Computed values

DFT (r2SCAN) run on RbSnCl₃ (space group P2₁/m) finished: electron effective mass m* = 2.89 m_0